First-principles data

Within r2SCAN, Na2BiCuF8 (space group P-1) is found to have a distance to the next valence band of 1.56 eV.